Calculated properties

PBE gives La2IrCuSb4 (space group P-4m2, No. 115) a density of states N(E) averaged over approximately E_F ± 0.2 eV of 0.647 states/eV per atom. PET-OMat-S (machine-learned potential) predicts that ZrCS (space group C2/m, No. 12) (-1% biaxial strain in the (001) plane) has a strain energy of 2.061 meV atom⁻¹ and a half-trace of the in-plane stress tensor (compression negative) of -2.314 GPa. PBE predicts that cubic perovskite strontium hafnate (at 2 GPa) has a lattice parameter a of 4.122 Å, a density ρ of 7.447 g cm⁻³, a ⟨d_NN⟩ of 2.232 Å, a minimum first-shell coordination distance d_min of Hf of 2.061 Å, a maximum distance from Hf to its first-shell neighbors of 2.061 Å and a (V − V_0)/V_0 of -1.188 %. In experiments on SrHfO3 (perovskite) at ambient pressure, the density is 7.74 g/cm³ (from unit-cell volume). In experiments on SrHfO3 (perovskite, Pm-3m) at ambient pressure, a = 4.08 Å (cubic perovskite cell). PBE predicts that Sr2HfRuO6 (space group I4/m, No. 87) (+3.38% shear strain between [110] and [001]) (remark: doubtful: the cells may differ in a second way, such as a distortion that only some of them made, so their differences needn't come from the stated change) has a ⟨d_NN⟩ of 2.128 Å, a minimum first-shell coordination distance d_min of O of 1.998 Å and a maximum distance from O to its first-shell neighbors of 2.073 Å. PBE gives TiAlAs2 (space group P-4m2, No. 115) a density ρ of 3.842 g cm⁻³, a ⟨d_NN⟩ of 2.502 Å, a lattice parameter a of 4.039 Å, a c-axis lattice parameter of 5.954 Å and a mean As-site bond distance (CN = 4) of 2.509 Å. PBEsol predicts that Sn2SiC (space group Cm, No. 8) has an average volume per atom of 21.3 Å³ per atom. PBE gives CoFe (space group C2/m, No. 12) (remark: doubtful) a magnetic moment per atom of 1.10 μ_B/atom. As measured, CoFe (Pm-3m) has a saturation moment per atom of 2.4 μB (nearly complete atomic order). PBEsol gives a 2D sheet of ScSbSeTe2 (+2.4% biaxial strain in its plane) a ⟨d_NN⟩ of 2.885 Å, an out-of-plane distance between the outermost atoms of 6.653 Å, a minimum first-shell coordination distance d_min of Se of 2.874 Å and a maximum distance from Se to its first-shell neighbors of 3.039 Å. r²SCAN predicts that TiMn2 (space group P63/mmc) (on the lattice of HfMn2) has a density of states N(E) averaged over approximately E_F ± 0.4 eV of 1.266 states/eV per atom. r²SCAN predicts that a 2D sheet of WAsBr (+0.5% biaxial strain in its plane) (remark: doubtful) has an electron affinity of 5.12 eV. PBE predicts that K4ZnBiAs (space group R3m, No. 160) (+1% biaxial strain in the (10-10) plane, other dimensions held) has a min. optical phonon freq. at Γ (imag. as negative) of 25.68 cm-1. PBEsol predicts that ordered W0.8Mo0.2 (space group R-3m, No. 166) (+1% biaxial strain in the (0001) plane) has an average volume per atom of 15.8 Å³ per atom.